Computed values

| crystal | space group | functional | result |
|---|---|---|---|
| RbCaBi | P4/nmm, no. 129 | PBE | mass density 4.22 g cm⁻³; decomposition energy (negative if stable) -88 meV atom⁻¹; E_coh 2.45 eV atom⁻¹ |
| BaYb3O4 | I4/mmm, no. 139 | r2SCAN | V/N 15.6 Å^3/atom |